Relaxed structures from a DFT study of In on Al's site near the interface of amorphous Al2O3 on amorphous InGaZnO4

They can include metastable forms and reference structures, such as a clean host or a free molecule. Learned potentials proposed many of the starting structures, and made any amorphous part.

A periodic cell (Al103Ga40In41O316Zn40), relaxed in HSE06:
540
Lattice="11 11 0 -11 11 0 0 0 25.6374" pbc="T T T"
O -3.439 9.465 0.223
O 0.236 9.915 0.238
O 0.25 20.902 0.224
Ga -2.674 3.726 0.282
O 7.56 9.467 0.25
Ga -2.744 14.747 0.306
O 5.578 7.184 0.443
In 2.553 3.94 0.467
In 2.581 14.957 0.493
Zn -4.115 11.222 0.646
Zn 6.864 11.233 0.646
O -5.303 7.191 0.659
Zn -7.468 11.543 0.664
Zn 3.549 11.548 0.651
Ga -5.344 16.329 1.016
O -2.072 16.333 1.045
O -2.046 5.315 1.084
In -0.08 6.119 1.14
In -7.43 7.515 1.071
In 3.515 7.508 1.098
O 1.341 7.713 1.133
In -1.618 9.067 1.067
O -5.106 14.252 1.145
Ga 5.682 16.307 1.083
In -0.071 17.13 1.146
O 1.377 18.706 1.116
In -1.598 20.076 1.054
O 5.813 14.242 1.197
O 3.809 5.386 1.276
O 3.826 16.4 1.296
O -1.91 2.675 1.622
Zn -0.007 2.875 1.631
O -7.669 9.81 1.58
O 3.319 9.812 1.578
O -7.927 13.216 1.622
O 3.045 13.211 1.631
O -1.93 13.69 1.61
Zn -0.021 13.886 1.621
O 0.391 0.942 1.725
O 0.382 11.956 1.732
Zn -9.548 9.642 1.817
Zn 1.443 9.666 1.825
O 0.909 4.476 2.181
O 0.892 15.481 2.188
O -5.205 11.305 2.308
O 5.774 11.293 2.311
O -1.36 7.524 2.531
O 8.806 10.549 2.501
O -2.205 10.566 2.488
Ga -5.185 13.125 2.542
O -1.348 18.519 2.513
Ga 5.8 13.109 2.576
O -4.643 16.621 2.799
O -4.632 5.572 2.874
Zn -2.573 5.785 2.937
Zn -2.586 16.797 2.91
O -6.714 7.705 3.076
O 4.298 7.707 3.062
Ga -0.639 11.289 3.091
Ga 10.37 11.286 3.09
Ga -8.145 13.026 3.423
Ga 2.838 13.022 3.431
Zn -2.152 2.853 3.522
O 0.398 9.722 3.494
In -6.736 9.88 3.46
In 4.265 9.892 3.453
Zn -2.149 13.861 3.521
O 0.407 20.714 3.489
O 1.079 6.721 3.713
O 1.069 17.715 3.714
O 7.161 13.037 3.813
O -3.843 13.057 3.806
Ga -0.253 7.966 3.949
O -6.392 13.683 3.854
O 4.593 13.662 3.891
Zn -5.997 15.692 3.944
Ga -0.257 18.966 3.949
Ga 1.359 4.876 3.958
Zn 4.991 15.674 3.995
Ga 1.343 15.872 3.97
In -3.62 10.916 4.137
In 7.386 10.909 4.146
O 2.892 11.348 4.121
O -8.095 11.354 4.121
O -1.723 15.567 4.244
O -1.708 4.545 4.268
Zn 2.895 7.118 4.284
In -4.986 7.336 4.287
In 6.009 7.345 4.3
Zn 2.885 18.113 4.276
O 1.648 3.008 4.352
O -4.974 9.395 4.391
O 6.021 9.399 4.394
O 1.628 14.004 4.356
O -0.882 1.451 4.488
O -0.897 12.457 4.486
O 3.22 5.182 4.551
O 3.204 16.174 4.573
O -3.116 6.906 5.025
Zn -9.392 10.181 5.027
Zn 1.607 10.173 5.033
O -3.119 17.92 5.017
O -8.029 8.835 5.126
O 2.981 8.836 5.126
O -2.256 10.073 5.508
O 8.743 10.078 5.523
Ga -5.288 13.419 5.484
Ga 5.689 13.401 5.519
O -4.826 15.225 5.493
O 6.165 15.2 5.537
Zn 0.133 2.959 5.668
O -0.374 8.112 5.742
Zn 0.131 13.95 5.68
O -0.385 19.11 5.74
O 0.863 4.911 5.877
O -4.423 11.89 5.937
O 6.562 11.875 5.947
O 0.845 15.908 5.888
In -2.764 16.022 5.949
In -2.758 5.01 5.961
O -5.956 6.839 6.115
O 5.042 6.848 6.125
In 2.796 4.035 6.358
In 2.781 15.042 6.385
In -1.233 11.538 6.496
In 9.776 11.543 6.501
In -2.344 8.232 6.578
O -6.852 13.329 6.566
O 4.126 13.325 6.595
In -2.349 19.238 6.587
Zn 0.283 6.542 6.716
O -10.179 10.737 6.721
O 0.822 10.738 6.726
Zn 0.271 17.544 6.72
In -7.134 8.301 6.932
In 3.863 8.307 6.943
O -1.262 2.604 7.039
O -1.272 13.598 7.036
Zn -8.246 11.946 7.102
Zn 2.733 11.94 7.122
O 1.5 2.536 7.177
O 1.487 13.538 7.191
O -6.843 10.398 7.289
O 4.15 10.399 7.303
Zn -5.37 5.399 7.381
O -1.601 6.307 7.369
Zn -5.374 16.41 7.389
O -1.617 17.31 7.37
O 1.735 7.7 7.612
O 1.727 18.699 7.608
In -4.63 10.827 7.667
In 6.371 10.827 7.685
O -3.566 4.435 7.79
O -3.945 8.821 7.805
O 7.052 8.82 7.82
O -3.58 15.437 7.774
Ga 0.82 9.311 7.922
Ga 0.817 20.312 7.918
O 3.986 4.497 7.989
O 3.987 15.499 8.01
O -2.563 11.422 8.155
O 8.44 11.427 8.16
In -2.914 13.562 8.507
In 8.091 13.561 8.516
O -0.869 9.056 8.643
Ga -6.583 13.728 8.551
Ga 4.41 13.719 8.565
O -0.869 20.061 8.649
O -4.917 12.896 8.652
O 6.082 12.896 8.661
In 0.253 3.023 8.807
In 0.24 14.022 8.819
Zn -2.431 5.51 9.012
O -6.804 8.333 9.022
O 4.197 8.335 9.036
Zn -2.455 16.514 9.013
O -7.661 12.176 9.103
O 3.33 12.17 9.118
Ga -7.112 10.228 9.183
Ga 3.886 10.229 9.197
O -5.09 6.116 9.267
O 5.913 6.116 9.283
O -9.022 9.777 9.342
O 1.974 9.771 9.354
O -0.032 1.097 9.544
O -0.036 12.094 9.547
O -1.55 3.793 9.634
Zn 2.256 7.599 9.587
In -4.706 8.141 9.639
O -1.566 14.796 9.63
Zn 2.252 18.602 9.576
In 6.292 8.144 9.657
O -5.302 10.389 9.781
O 5.697 10.394 9.796
O 1.669 3.9 10.018
In -1.634 10.926 9.991
In 9.369 10.933 9.999
O 1.668 14.898 10.012
Ga -1.011 7.903 10.142
Zn -9.327 11.521 10.132
Zn 1.663 11.513 10.147
O -2.671 7.056 10.218
O -2.674 18.059 10.229
Ga -1.016 18.91 10.15
Ga 4.705 5.3 10.389
O 0.488 6.922 10.395
O -6.482 14.443 10.366
O 4.509 14.435 10.376
Ga 4.693 16.293 10.355
O 0.485 17.931 10.394
Zn -4.861 12.243 10.553
Zn 6.137 12.252 10.568
O -2.909 12.502 10.591
O 8.09 12.509 10.594
O 3.223 6.436 10.778
O 3.215 17.427 10.757
Ga 2.872 3.026 11.191
Ga 2.859 14.022 11.195
O -1.244 9.37 11.305
O -1.255 20.375 11.314
In 1.196 5.325 11.611
In 1.192 16.332 11.601
In -1.795 2.847 11.736
O -8.819 12.42 11.711
O 2.184 12.409 11.723
In -1.802 13.839 11.741
O -5.106 8.481 11.935
O -7.621 9.352 11.851
O 3.379 9.361 11.88
O -5.558 5.93 12.016
O 5.449 5.937 12.043
Zn -3.458 6.262 11.961
Ga -6.775 7.514 11.974
Ga 4.225 7.523 12.001
O 5.891 8.492 11.958
Zn -3.451 17.271 11.984
O -5.751 12.215 12.235
O -0.044 14.687 12.243
O -0.047 3.695 12.267
O 5.253 12.226 12.254
O -2.881 4.512 12.393
Zn -6.014 10.327 12.404
Zn 4.984 10.341 12.426
O -2.89 15.509 12.392
O 2.857 4.268 12.513
O 2.837 15.267 12.514
O -0.871 1.089 12.793
O -0.858 12.089 12.797
Ga 0.952 1.263 13.062
Ga -1.196 8.92 13.1
Ga 0.965 12.25 13.081
Ga -1.208 19.938 13.115
O -2.7 7.748 13.198
O -2.709 18.763 13.216
Ga -8.716 9.095 13.336
O 0.554 8.265 13.437
Ga 2.294 9.107 13.372
Zn 4.354 15.903 13.43
O 0.538 19.27 13.437
Zn 4.36 4.905 13.458
O 3.288 7.349 13.546
O 3.272 18.342 13.511
O 0.586 16.611 13.641
O 0.616 5.606 13.655
Ga -4.313 8.425 13.747
Ga -5.062 13.029 13.692
Ga 5.928 13.048 13.715
Ga 6.681 8.442 13.77
O -3.213 13.17 13.77
O 7.78 13.181 13.79
O -9.457 10.741 13.912
O 1.54 10.741 13.957
O -5.124 14.828 14.035
O 5.881 14.854 14.025
Al 0.082 14.983 14.027
Al 0.076 3.991 14.058
Al -3.234 4.053 14.058
O -4.762 10.173 14.057
O 6.229 10.186 14.087
Al -3.237 15.046 14.057
O 1.035 2.532 14.334
O 1.055 13.54 14.332
O -1.496 9.928 14.58
O 9.489 9.938 14.605
Al 0.669 6.97 14.667
Al 0.637 17.969 14.664
O -1.545 3.804 14.839
In -1.693 12.06 14.788
In 9.296 12.064 14.794
O -1.533 14.787 14.809
O -3.512 5.569 15.038
O -3.522 16.575 15.025
O -7.887 9.215 15.109
O 3.105 9.215 15.146
O -5.245 7.592 15.205
O 5.749 7.614 15.239
Al -7.351 7.491 15.324
O 4.136 16.688 15.35
O 4.154 5.694 15.386
Al 3.663 7.503 15.365
O -5.666 12.441 15.38
O 5.311 12.457 15.396
O -0.787 7.226 15.606
O -0.809 18.232 15.619
Al -9.045 10.429 15.651
Al 1.949 10.422 15.706
Al -4.814 10.91 15.658
Al 6.168 10.934 15.686
O 1.979 17.758 15.743
O 3.096 3.398 15.849
Al -5.157 5.659 15.81
O 1.994 6.761 15.767
Al -5.141 16.678 15.844
O 3.092 14.395 15.862
Al -1.158 8.965 16.033
Al 1.421 2.519 16.084
O 0.682 4.258 16.102
Al 2.466 5.037 16.106
Al -2.351 6.482 16.062
Al 1.437 13.509 16.09
O 0.686 15.255 16.107
Al 2.464 16.039 16.094
Al -2.381 17.495 16.073
Al -1.165 19.971 16.064
O -3.167 11.257 16.204
O 7.809 11.315 16.225
O -8.747 11.99 16.307
O 2.272 11.986 16.343
O -0.46 1.868 16.448
O -2.794 8.239 16.364
O 8.191 8.268 16.377
O 0.455 9.66 16.417
O -0.429 12.855 16.441
Al -6.378 13.758 16.419
O 0.477 20.652 16.367
Al 4.597 13.744 16.465
Al -1.126 14.566 16.623
Al -1.166 3.567 16.661
O -5.469 9.733 16.78
O 5.512 9.762 16.811
O -5.212 15.091 16.8
O 5.756 15.087 16.788
Al -4.48 8.204 16.909
Al 6.504 8.252 16.926
O -2.879 13.736 17.127
O -2.058 5.131 17.194
O 8.088 13.799 17.247
O -2.054 16.108 17.154
O -4.333 6.381 17.343
O -7.033 7.648 17.287
O -4.279 17.413 17.341
O 3.977 7.666 17.352
Al -3.705 4.311 17.622
Al -3.641 15.225 17.594
O 2.723 10.143 17.74
O -8.265 10.151 17.689
Al -3.092 12.114 17.744
Al -6.806 9.293 17.832
Al 7.888 12.146 17.783
O 2.513 5.19 17.872
Al 4.208 9.319 17.922
O -6.698 12.922 17.927
O 2.539 16.202 17.864
O 4.286 12.922 17.983
O 1.538 2.558 18.06
Al 0.98 9.575 18.14
Al -8.361 12.043 18.135
O 1.553 13.573 18.076
Al 0.996 20.561 18.072
Al 2.635 12.037 18.188
Al 2.718 6.857 18.346
Al 2.746 17.863 18.332
O -0.675 3.502 18.496
O -0.669 14.496 18.47
O -0.799 20.065 18.545
Al -0.112 1.775 18.623
Al 1.137 4.286 18.638
O 1.351 7.916 18.553
O -0.795 9.102 18.638
O -4.511 11.519 18.63
Al -0.113 12.787 18.619
Al 1.167 15.292 18.628
O 1.385 18.929 18.556
O -4.267 8.486 18.693
O 6.725 8.527 18.734
O 6.479 11.551 18.669
O -1.68 11.807 18.743
O 9.337 11.796 18.72
O -10.135 11.179 18.823
O 0.86 11.229 18.834
O 0.117 5.731 18.934
O 0.128 16.722 18.889
Al -3.794 6.778 19.121
Al -3.742 17.853 19.053
Al -1.548 5.041 19.218
Al -1.528 15.992 19.207
O -3.529 4.758 19.324
O -2.06 6.83 19.302
Al -0.315 7.429 19.285
O -3.381 15.495 19.304
O -2.039 17.791 19.292
Al -0.287 18.41 19.259
Al -5.885 12.473 19.458
Al 5.107 12.494 19.528
O -6.455 9.329 19.618
Al 9.526 10.298 19.628
O 4.578 9.472 19.681
Al -1.543 10.314 19.672
Al -4.631 9.944 19.772
Al 6.388 10.018 19.87
O -7.667 11.869 19.876
O 3.356 6.648 19.976
O 3.346 11.848 19.954
O 3.456 17.738 19.95
O 6.105 6.17 20.17
O -5.053 6.402 20.327
O 1.879 15.249 20.347
O 0.42 1.879 20.436
O 1.825 4.176 20.352
O 5.956 13.883 20.425
O -3.036 10.163 20.501
O 8.051 10.204 20.488
O 0.427 12.943 20.451
O -5.018 13.741 20.458
Al -6.163 7.762 20.733
Al -10.018 11.18 20.701
Al 0.909 11.23 20.721
Al -4.675 15.494 20.697
O -8.927 9.745 20.846
O 1.901 9.723 20.753
Al 6.148 15.667 20.782
Al -7.242 10.458 20.937
O -5.447 11.319 20.865
O -1.21 15.711 20.948
O -1.261 4.709 20.953
O 0.039 7.472 21.025
In 4.936 7.541 21.04
Al 3.593 10.341 20.979
O 5.723 11.46 20.966
O 0.111 18.47 20.991
Al 2.874 5.389 21.073
O -0.636 10.456 21.128
Al 2.944 16.478 21.063
O -0.534 21.339 21.08
Al 1.245 2.952 21.49
O -4.814 8.768 21.453
Al 1.287 14.019 21.476
O 6.323 8.932 21.57
O 4.342 4.567 21.659
O 4.372 15.6 21.66
Al 0.02 5.772 21.806
Al 1.562 8.176 21.783
Al -4.405 12.619 21.823
Al 6.623 12.81 21.756
Al 0.056 16.788 21.805
Al 1.667 19.164 21.765
O -7.388 8.234 22.006
O 3.416 8.511 22.119
Al -3.43 9.607 22.126
O 1.785 6.277 22.153
Al 7.732 9.744 22.154
O -2.751 13.348 22.25
O 8.271 13.388 22.235
O 1.819 17.281 22.159
O -3.828 4.863 22.307
O -3.8 15.856 22.281
Al -2.132 4.203 22.423
Al -2.105 15.219 22.404
O -9.999 11.467 22.517
O 1.014 11.453 22.529
O -8.338 13.437 22.502
O 2.668 13.493 22.521
O 0.401 3.955 22.638
O 0.421 14.982 22.645
O 3.872 11.005 22.72
O -7.143 10.925 22.75
Al -0.426 10.263 22.889
Al -6.876 14.336 22.887
Al 4.139 14.378 22.917
Al -0.351 21.235 22.872
O -1.974 9.081 22.998
O -4.032 11.096 22.992
O -1.878 20.092 23.016
O -1.231 5.942 23.095
O 7.177 11.198 23.125
O -5.414 13.365 23.111
O 5.608 13.389 23.123
O -1.225 16.95 23.079
O 5.083 6.712 23.222
O 0.701 8.86 23.294
Al -8.539 11.838 23.304
Al 2.466 11.883 23.305
O 0.794 19.85 23.274
O -5.969 6.459 23.628
Al -6.858 7.918 23.634
Al 5.401 10.975 23.643
Al -4.463 16.823 23.628
Al -4.431 5.754 23.722
Al 4.093 8.103 23.682
Al -5.665 10.837 23.726
Al -1.735 7.467 23.758
Al 8.561 12.568 23.816
Al -1.725 18.465 23.763
Al -2.293 12.756 23.863
O -1.712 3.554 24.213
O -3.427 7.156 24.199
O -5.644 9.136 24.248
O 5.353 9.265 24.244
O 9.986 11.525 24.163
O -1.014 11.551 24.179
O -1.694 14.558 24.203
O -3.439 18.199 24.158
Al 0.064 3.907 24.329
Al 0.096 14.926 24.335
O -6.952 14.489 24.657
O 4.059 14.494 24.68
O 2.791 8.053 24.805
O 2.832 19.049 24.773
Al 0.994 8.4 25.026
O -8.876 11.518 24.958
O 2.13 11.531 24.957
Al -5.299 13.663 24.988
Al 5.715 13.694 25.041
O -4.401 15.667 25.018
Al 1.043 19.387 25.011
O -4.331 4.593 25.102
Al 6.537 8.282 25.137
O 0.971 5.119 25.212
O -0.765 7.662 25.237
Al -4.456 8.212 25.189
O -5.816 11.822 25.211
O 5.185 11.86 25.196
O -3.511 12.989 25.155
O 7.489 12.971 25.203
O 0.992 16.127 25.226
O -0.741 18.653 25.228
O 0.578 2.562 25.341
O 0.563 13.565 25.337
Al 0.413 0.737 25.486
Al 0.427 11.742 25.499
